Computed values

| compound | system | theory | remark | ionization energy [eV] |
|---|---|---|---|---|
| Cd<sub>2</sub>PCl | two-dimensional crystal, bilayer, parallel stacking, Cd above a hollow site | HSE | doubtful | 4.82 |